DFT results

PBEsol+SOC gives Ti3MoRu3Co (space group P4mm) a magnetic moment of 0.2 μB/atom.

MACE-MPA-0 (machine-learned potential) gives rhombohedral Co₄PtPd₃ (space group #160) a frequency of the lowest Γ-point optical mode (negative values denote imaginary frequencies) of 39.40 1/cm.